When interstitial O near the interface of amorphous HfO2 on amorphous Al2O3 (1.9 Å into the amorphous Al2O3 from interface 1, bonded to 1 Al + 2 Hf at charge +2, bonded to 2 Al + 1 Hf at charge -2) is calculated with HSE06 (remark: one site in one model; shallow levels aren't counted; the defect moves or rebonds away from this site; its depth differs with its charge), the equilibrium trap charge state with E$_{F}$ at E$_{v}$ of a-HfO$_{2}$ is 2 e and the q at E$_{F}$ = E$_{CBM}$ of amorphous HfO$_{2}$ is -2 e.